Simulation summary

HSE06 on r2SCAN geometries predicts that a Ga atom (bonded to 4 O; 2.76 Å from the defect) at an O vacancy (charge +2; the missing O was bonded to 3 Ga; nearest metals Ga at 2.2 Å, Ga at 2.2 Å, Ga at 2.8 Å, Ga at 3.3 Å and Zn at 3.4 Å) in amorphous Ga-Zn mixed oxide with a molar Ga-to-Zn ratio of 2:1 (remark: such values missed their lab check; a learned potential made the glass; includes a lasting rearrangement of the glass) has a nuclear quadrupole coupling constant C_Q of ⁷¹Ga of 39.0 MHz.